Simulation summary

detailed balance with unit sticking on r²SCAN+rVV10//rev-vdW-DF2 gives CO(ads) on Mo(111) (remark: the same calculation in rev-vdW-DF2 missed its lab check on binding energies) a log10 of the desorption rate constant in s⁻¹ (200 °C) of -6.6, a log10 of the desorption rate constant in s⁻¹ (300 °C) of -2.6 and a log10 of the desorption rate constant in s⁻¹ (400 °C) of 0.1.
ωB97X-D3(BJ) gives gaseous SF3Br⁻ (doublet, anion of: bromotrifluorosulfur) a zero-point energy of 0.209 eV, a lowest harmonic wavenumber of 92 cm-1 and a highest harmonic wavenumber of 804 cm-1.
TASK predicts that intermetallic Ru2Al3 in I4/mmm (remark: not checked against measurements) has a Fermi surface area summed over both spins of 17.9 Å⁻², a mean Fermi velocity of 7.29 ×10⁵ m/s and a density of states at the Fermi level of 0.212 states/(eV atom).
r²SCAN on r²SCAN+rVV10 geometries gives one Ne atom in low-density amorphous form of SiO2 (at one cell's lowest site, centred 2.91 Å from the nearest atom of the undisturbed glass, closest contact Ne to O 2.93 Å) (remark: not checked against measurements; the glass is a bond-switching model) a solution energy (from the free gas, negative if bound) of -0.05 eV.
DFT (r2SCAN) gives a Zn atom (bonded to 4 O; 3.43 Å from the defect) at an O vacancy (charge 0; the missing O was bonded to 1 In and 2 Ga; nearest metals Ga at 1.4 Å, In at 1.7 Å, Ga at 2.9 Å, Zn at 3.3 Å and Ga at 3.4 Å) in amorphous 1:2:1 indium-gallium-zinc oxide (remark: not checked against measurements; a learned potential made the glass; with the core hole its sign may differ) an initial-state Zn 1s binding-energy shift (relative to its element's mean in the defect-free film) of 0.22 eV and an initial-state Zn 1s binding-energy shift (relative to the same atom without the defect) of 0.08 eV.
RPBE + dilute-defect thermodynamics predicts that Ni3Si in Pm-3m (0.2 at.% excess Ni) (remark: the same calculation in r2SCAN missed its lab check on diffusion in compounds; uses lower magnetic states in which it wasn't relaxed) has an effective activation energy at 300 °C of diffusion by the Ni vacancy, formation plus migration of 2.56 eV, an effective activation energy at 300 °C of diffusion by the Si vacancy, formation plus migration of 3.14 eV, an effective activation energy at 300 °C of diffusion by the Ni antisite-vacancy pair, formation plus migration of 2.77 eV, an effective activation energy at 300 °C of diffusion by the Si antisite-vacancy pair, formation plus migration of 4.48 eV, an effective activation energy at 300 °C of diffusion by the divacancy, formation plus migration of 3.43 eV and an effective activation energy at 300 °C of diffusion by the Ni interstitial, formation plus migration of 2.98 eV.
optB88-vdW//rev-vdW-DF2 predicts that H adatom layer on the Si-terminated (111) face of C54-type TiSi2 (1.36 nm² cell) (remark: not checked against measurements; the surface itself rearranges) has a mean formation energy per adsorbate (13.2 per nm², against H2(g)) of -0.20 eV, a mean formation energy per adsorbate (13.9 per nm², against H2(g)) of -0.19 eV, a mean formation energy per adsorbate (17.6 per nm², against H2(g)) of -0.17 eV, a mean formation energy per adsorbate (22.0 per nm², against H2(g)) of -0.16 eV and a mean formation energy per adsorbate (23.5 per nm², against H2(g)) of -0.14 eV.
HSE06 on r²SCAN geometries gives the nearest metal to an H on metal at interstitial H (charge -1) in InGaZnO4 (amorphous, low density, 5.53 g/cm³) (remark: such values missed their lab check; a learned potential made the glass; some sites include a lasting rearrangement of the glass; most sites probably have a lower form) a size of the quadrupole coupling C_Q of ⁶⁷Zn (mean over 15 sites where that is Zn) of 21.9 MHz, a size of the quadrupole coupling C_Q of ⁶⁷Zn (lowest of 15 sites where that is Zn) of 11.1 MHz, a size of the quadrupole coupling C_Q of ⁶⁷Zn (highest of 15 sites where that is Zn) of 38.8 MHz, a scatter (1σ) of the size of the quadrupole coupling C_Q of ⁶⁷Zn (over 15 sites where that is Zn) of 9.0 MHz, a size of the quadrupole coupling C_Q of ⁶⁷Zn (mean over the 8 sites where it's bonded to 3 O and 1 H) of 23.5 MHz and a size of the quadrupole coupling C_Q of ⁶⁷Zn (mean over the 6 sites where it's bonded to 4 O and 1 H) of 20.8 MHz.
DFT-PBEsol predicts that Ni in Fm-3m (in shear on (111) along [11-2], other stresses relaxed) has a lowest phonon frequency (over a small supercell's wavevectors without the translations, negative if imaginary, at 12.2% shear strain) of 2.31 THz.
PBEsol ΔSCF on r²SCAN+rVV10 geometries predicts that an Al atom (bonded to F and 2 C, and to O of the surface) of intact adsorbed AlMe2F on hydroxylated α-Al2O3(0001), with 15.3 bridging OH per nm² (coverage 0.73 per nm²) (remark: its lab check passed, but had no case like this) has a core-level Al 2p3/2 binding-energy shift (relative to the substrate's own line) of 0.31 eV.
rev-vdW-DF2 gives Cl atom transfer from adsorbed MoCl2 to the Si-terminated (112) surface of tetragonal MoSi2, leaving MoCl* a Mo-Cl distance in the transition state (breaking bond) of 2.90 Å, a magnitude of the transition state's imaginary frequency (rigid slab) of 98 cm-1, a net Bader charge on the adsorbate in the transition state of -0.87 e and a zero-point correction to the forward barrier of -0.02 eV.
vdW-DF2 gives atomic N adsorbed on Ru(0001), with a quarter layer of O in hcp hollows (2×2) (coverage 0.99 per nm²) (remark: not checked against measurements) an adsorption energy (negative if bound) of -5.07 eV and an adsorption energy (against half a free N2 molecule) of 0.05 eV.